| Crystal | Space group | Case | Theory | Remark | ¹⁷O quadrupole coupling constant [MHz] |
|---|---|---|---|---|---|
| monoclinic HfO2 | P21/c | Nb on Hf's site next to interstitial F, charge -2, spin 1, about C1 symmetry, nucleus: O with 2 Hf at 2.00 to 2.01 Å and 1 Nb at 2.09 Å, 2.09 Å from the atom with the most spin | PBEsol on HSE06 geometries | the sign means little, as η is near 1 | 1.72 |